Q: What does rev-vdW-DF2 give for C (P6<sub>3</sub>/mmc, #194) (graphitic structure, in tension along [0001], other stresses relaxed) (remark: not checked against measurements)?
A: The ε<sub>eng</sub> at peak tensile stress is 15 %.

Task: estimate the DFT (r2SCAN) result for HfO<sub>2</sub> (P2<sub>1</sub>/c, #14) (baddeleyite structure, axes a < b < c, β = 100°, in tension along [001], other stresses relaxed) (remark: not checked against measurements).
Answer: ε<sub>eng</sub> at peak tensile stress 7.5 %

Task: estimate the RPBE result for Al (Fm-3m) (in tension along [110], other stresses relaxed) (remark: not checked against measurements).
Answer: ε<sub>eng</sub> at peak tensile stress 15 %

Task: estimate the DFT (PBEsol) result for Ta (Im-3m, #229) (in tension along [210], other stresses relaxed) (remark: not checked against measurements).
Answer: ε<sub>eng</sub> at peak tensile stress 17.5 %

Task: estimate the DFT (PBEsol) result for NTi (Fm-3m, #225) (in tension along [110], other stresses relaxed) (remark: not checked against measurements; in r2SCAN an instability sets in before the peak).
Answer: ε<sub>eng</sub> at peak tensile stress 35 %

Task: estimate the DFT (PBEsol) result for BaO<sub>3</sub>Ti (P4mm, #99) (tetragonal perovskite structure, in tension along [001], other stresses relaxed) (remark: not checked against measurements; in r2SCAN the structure is unstable, or nearly so, even before it's strained; another distortion may set in much earlier; the functionals may not fail in the same way; earlier instabilities weren't tested).
Answer: ε<sub>eng</sub> at peak tensile stress 10 %

Task: estimate the DFT (r2SCAN) result for AlCo (Pm-3m, #221) (in tension along [111], other stresses relaxed) (remark: not checked against measurements; run without spin, though a magnetic state lies lower at the highest stress).
Answer: ε<sub>eng</sub> at peak tensile stress 25 %

Task: estimate the DFT (PBEsol) result for La<sub>2</sub>O<sub>3</sub> (P-3m1, #164) (A-type structure, in tension along [10-10], other stresses relaxed) (remark: not checked against measurements).
Answer: ε<sub>eng</sub> at peak tensile stress 23.8 %

Q: What does DFT (r2SCAN) give for Cu (Fm-3m) (in tension along [110], other stresses relaxed) (remark: not checked against measurements)?
A: The ε<sub>eng</sub> at peak tensile stress is 7.5 %.

Q: What does RPBE give for Al3Sc (Pm-3m) (L12 structure, in tension along [110], other stresses relaxed) (remark: not checked against measurements)?
A: The ε<sub>eng</sub> at peak tensile stress is 17.5 %.

Q: What does DFT (r2SCAN) give for AlAs (F-43m, #216) (in tension along [110], other stresses relaxed) (remark: not checked against measurements)?
A: The ε<sub>eng</sub> at peak tensile stress is 27.5 %.

Task: estimate the DFT (PBEsol) result for CSi (P6<sub>3</sub>mc, #186) (4H polytype, in tension along [10-10], other stresses relaxed) (remark: not checked against measurements).
Answer: ε<sub>eng</sub> at peak tensile stress 17.5 %

Q: What does DFT (r2SCAN) give for Ru (Fm-3m, #225) (in tension along [100], other stresses relaxed) (remark: not checked against measurements; in r2SCAN an instability sets in before the peak)?
A: The ε<sub>eng</sub> at peak tensile stress is 22.5 %.

Q: What does DFT (r2SCAN) give for Mo (Im-3m, #229) (in tension along [221], other stresses relaxed) (remark: not checked against measurements; in r2SCAN an instability sets in before the peak)?
A: The ε<sub>eng</sub> at peak tensile stress is 25 %.

Q: What does DFT (PBEsol) give for GaP (F-43m, #216) (in tension along [110], other stresses relaxed) (remark: not checked against measurements)?
A: The ε<sub>eng</sub> at peak tensile stress is 21.2 %.

Q: What does DFT (PBEsol) give for AlN (P6<sub>3</sub>mc, #186) (wurtzite structure, in tension along [10-11], other stresses relaxed) (remark: not checked against measurements)?
A: The ε<sub>eng</sub> at peak tensile stress is 21.2 %.